orthorhombic Mn2MgNP (Cmcm) by HSE06 → calculated energy band gap 0.0 eV